| Crystal | Space group | Method | E_f [eV atom⁻¹] |
|---|---|---|---|
| MnFeF5 | C2/c | r²SCAN+U | -2.74 |